crystal & symmetry & theory & E$_{form}$ [eV atom⁻¹] \\
\hline
PdNi$_8$Y$_3$ & R3m & DFT (r2SCAN) & -0.36 \\
In$_3$NiNa$_4$O$_8$ & R-3m & r2SCAN+U & -1.76 \\
LiAg2VO4 & I-4 & DFT (r2SCAN) & -1.68 \\
AuPdSb$_4$ & P2$_1$/c & DFT (r2SCAN) & -0.21 \\
NiFeV$_2$ & P4/mmm & DFT (r2SCAN) & -0.04 \\
K2Tb2ZrSe6 & C2/m & r2SCAN+rVV10 & -1.91 \\
LiPt2 & Fd-3m & DFT (r2SCAN) & -0.47 \\
CdHgGeO$_4$ & Cmcm & DFT (r2SCAN) & -1.28 \\
GaMn$_8$Nb$_3$ & P3m1 & DFT (r2SCAN) & -0.04 \\
TiGa3 & I4/mmm & DFT (r2SCAN) & -0.39 \\
SeBr2Cl3F6 & C2/m & r2SCAN+rVV10 & -1.01 \\
Al$_3$AuHf$_4$ & Pmm2 & DFT (r2SCAN) & -0.46 \\